Computed values

Q: What does GGA-PBE give for cubic elpasolite Cs$_2$NaTmF$_6$?
A: The crystal density is 4.96 g/cm³ and the decomposition energy ΔE$_d$ (compound minus competing phases) is -45 meV per atom.

Q: What does r2SCAN+U give for rhombohedral LuCrVO$_7$ (space group R3)?
A: The crystal density is 3.30 g/cm³ and the decomposition energy ΔE$_d$ (compound minus competing phases) is 39 meV per atom.